Within r²SCAN+rVV10 shifted to the HSE06 gap, C24H36N2O4S2 in P-1 is found to have a direct absorption onset at α = 1 μm⁻¹ of 4.76 eV, a calculated optical absorption onset relative to Eg of 0.00 eV, a direct absorption onset at α = 10 μm⁻¹ of 4.85 eV, a linear absorption coefficient (direct transitions, 589 nm) of 0.00 per μm and a maximum theoretical PV efficiency for a 0.5-micrometer-thick absorber (direct absorption only) of 0.0 %.
Within r2SCAN, MoRh2Ir in Amm2, #38 is found to have a Drude plasma energy ħΩ_p of 4.80 eV, a root-mean-square Fermi velocity of 4.16 ×10⁵ m/s, a product of electrical resistivity ρ and carrier mean free path λ of 9.61 ×10⁻¹⁶ Ω m², a lowest free-carrier plasma energy of 4.68 eV, an ωp,max of 4.98 eV and a resistivity scaling figure of merit ρλ for the best axis of 9.30 ×10⁻¹⁶ Ω m².
RbLiTlCl3 in P21/m, #11 was studied in r²SCAN+rVV10, where its Li NQCC (absolute value) equals 0.066 MHz, its frequency of the uppermost Li NQR line equals 0.036 MHz, its Vzz at the Tl nucleus equals -6.97 ×10²¹ V/m² and its η of the EFG at Tl equals 0.59.
Within r2SCAN, Mg5Au2Ga in Pbam, #55 is found to have a spectral width of the hyperbolic regime of 0.00 eV and an average interband dielectric loss factor ε″ over the 800–2500 nm band of 79.
Within r2SCAN, Ca3AlAs3 in Pnma is found to have a dE_g/dP of -34.5 meV/GPa, a calculated bandgap volume deformation potential αV of 1.70 eV, a calculated V(∂Eg^dir/∂V) of 1.70 eV and a bulk modulus B of 49.4 GPa.
Within r2SCAN, Au5Sn in P-1, #2 is found to have an average interband dielectric loss factor ε″ over the 800–2500 nm band of 43.
Ta2NbMoS8 in Pmm2, #25 was studied in HSE06, where its max abs(m) in Nb atomic spheres equals 0.53 μ_B and its max abs(m) in Ta atomic spheres equals 0.12 μ_B.
Fe4Rh2GaSi in P-4m2, #115 was studied in r2SCAN, where its V/N equals 12.4 Å^3/atom.
Within r2SCAN, CoNi12Ga3 in P4/mmm, #123 is found to have a magnetization of 0.48 T and a spin polarization ratio at the Fermi level of -58 %.
Ba2Mg5In5 in Pmmm was studied in r2SCAN, where its spectral reflectance R(λ) at 450 nm equals 64 %, its spectral reflectance R(λ) at 550 nm equals 65 %, its spectral reflectance R(λ) at 633 nm equals 66 % and its spectral reflectance R(λ) at 650 nm equals 66 %.
Within r2SCAN, AgMg2GaS4 in I-42m, #121 is found to have an electron effective mass mn* (density of states) of 0.25 m0, a conduction-band effective DOS at room temperature of 3.1e+18 cm⁻³, an energy separation between the two lowest conduction bands of 0.90 eV, an effective mass (holes) of 2.9 m0, a valence-band density-of-states effective mass of 6.8 m0 and a valence band effective density of states Nv at room temperature of 4.5e+20 cm⁻³.
Within r²SCAN+rVV10 shifted to the HSE06 gap, Cs3DyY2Se6 in C2/m, #12 (remark: 4f levels left out) is found to have a direct absorption onset at α = 1 μm⁻¹ of 3.36 eV, a calculated optical absorption onset relative to Eg of 0.75 eV, a direct absorption onset at α = 10 μm⁻¹ of 3.45 eV, a linear absorption coefficient (direct transitions, 589 nm) of 0.00 per μm and a maximum theoretical PV efficiency for a 0.5-micrometer-thick absorber (direct absorption only) of 1.5 %.
Within r2SCAN, K3AuH4 in Pmmn, #59 is found to have an electron effective mass mn* (density of states) of 1.0 m0, a conduction-band effective DOS at room temperature of 2.5e+19 cm⁻³, an energy separation between the two lowest conduction bands of 0.27 eV, an effective mass (holes) of 4.2 m0, a valence-band density-of-states effective mass of 8.9 m0 and a valence band effective density of states Nv at room temperature of 6.7e+20 cm⁻³.
Within r2SCAN, IrAu2Zn5 in I4/mmm, #139 is found to have a V/N of 14.7 Å^3/atom.
Co6NiP4 in P-6m2, #187 was studied in r2SCAN, where its mean Bader effective charge QB of Co equals 0.20 e, its mean Bader effective charge QB of Ni equals 0.38 e and its mean Bader effective charge QB of P equals -0.39 e.
MnP-type MoAs in Pnma was studied in r2SCAN, where its real relative permittivity (n² − k²) at 633 nm equals 3.3 and its imaginary relative permittivity (2nk) at 633 nm equals 19.